DFT results

Calculations on KO3Pd2 (R-3m, No. 166) with r²SCAN with independent particles and r²SCAN's gap yield an independent-particle electronic dielectric constant of 6.38.
With r²SCAN+rVV10 with independent particles and HSE06's gap, we obtain for CuI7 (P1, No. 1) (gap: HSE06, wavelength: 589, thickness: 500) an independent-particle electronic dielectric constant of 10.03.